Simulation summary

rev-vdW-DF2 predicts that 1T-HfTe2 (P-3m1) has a volume of 29.8 Å³ per atom.
BLYP gives Al8SiCN4S2 (Amm2) (-3% axial strain in the [100] direction) a density of states within about 0.4 eV of the Fermi level of 0.119 states/eV per atom.
PBEsol gives U3ReO12 (Im-3m) ((110) plane strained biaxially by +2.25%) a volume of 17.0 Å³ per atom.
HSE06 predicts that Ag5PdAl (P1) has a density of states within about 0.2 eV of the Fermi level of 0.228 states/eV per atom.
SevenNet-l3i5 (machine-learned potential) predicts that CaPdBN (P4/nmm) ((110) plane strained biaxially by +1%) has an energy relative to the unstrained cell of 1.829 meV/atom and a mean in-plane stress, positive in tension of 2.085 GPa.
PBEsol predicts that Al2SSe2 (Cc) (+1% uniaxial strain along [001]) has an energy relative to the unstrained cell of 0.460 meV/atom and a uniaxial stress, positive in tension of 0.660 GPa.
LDA predicts that ordered InP0.25Sb0.75 (R3m) (-1.5% axial strain in the [0001] direction) has a calculated band gap of 0.00 eV.
r²SCAN gives Cr2BiTe6 (P-31m) (↑↓↑↓ spin stacking of (0001) planes) a density of states within about 0.4 eV of the Fermi level of 0.352 states/eV per atom and a largest spin moment on one atom of 2.932 μB.